Computed values

| Formula | Space group | System | Functional | Remark | Result |
|---|---|---|---|---|---|
| SrZn4 | I4/mmm | (101) surface | r2SCAN | - | vacuum work function 2.93 eV |
| tetragonal YHfSb | P4/nmm, #129 | - | r2SCAN | - | bulk elastic modulus 91 GPa |
| monoclinic AgCuIn2Te2Se2 | C2, #5 | - | HSE06 | - | calculated band gap 0.78 eV |
| wolframite InTaO4 | P2/c | - | r2SCANh | - | total magnetic moment per atom 0.00 μB/atom |
| monoclinic Pb3Zr2TiO12 | Pc, #7 | - | G0W0@r2SCAN | - | calculated QP gap at the G0W0 level 1.63 eV |
| orthorhombic CoNi2 | Cmcm, #63 | (021)-oriented surface | r2SCAN | - | vacuum work function 4.82 eV |
| Ni3CoTe8 | R-3 | - | r2SCAN | - | bulk elastic modulus 42 GPa |
| monoclinic V2Mo3Te10 | C2/m, #12 | - | r2SCAN+D4 | - | volumetric mass density 7.15 g/cc; energy relative to competing phases 84 meV/atom; D(EF) 0.30 per eV per atom |
| LaZrN2 | R-3m | - | r2SCAN+rVV10 | - | mean atomic volume 14.5 Å³ per atom |
| YNi4In | F-43m | (100) surface | RPBE | - | E_ads(N) from RPBE -0.12 eV |
| rhombohedral ZnGe8N10 | R-3, #148 | - | HSE06 | - | calculated minimum direct band gap 3.05 eV |
| ScGa2O2 | R-3m | - | r2SCAN | - | mean atomic volume 15.1 Å³ per atom |
| AlMoO3 | R-3 | (01-12) surface | r2SCAN+U | - | valence band maximum below the vacuum level 5.30 eV |
| trigonal AsO | P3m1, #156 | - | r2SCAN+rVV10 | - | formation enthalpy -1.01 eV per atom |
| Y13HfGe7Se7 | R3 | (3-1-24) surface | the study of adsorption in HSE06+D4 (starting from r2SCAN's structures) | on one of two sides that nearly tie | HSE06-D4 Ead of H -0.21 eV |
| Ba2ZrO4 | Pnma | - | r2SCAN+rVV10 | - | calculated band gap 4.15 eV |